Simulation summary

At the HSE06 level, the (010) face of orthorhombic ordered Mg0.2Zn0.8O in Immm, #71 (6.4 Å film) shows an ionization energy of 5.81 eV.
At the r2SCAN level, monoclinic SrCaAuAsO6 in Cm, #8 shows a Sr2AuAsO6–Ca2AuAsO6 mixing energy (C2/m endmembers as reference) of 9.312 meV atom⁻¹.